tetragonal Ti6Fe4ZnIn (I4/mmm) by BLYP (remark: doubtful: it includes the strain energy of another functional's geometry) -> ΔH_mix relative to Ti3Fe2Zn (P4/mmm) and Ti3Fe2In (P4/mmm) 12.47 meV per atom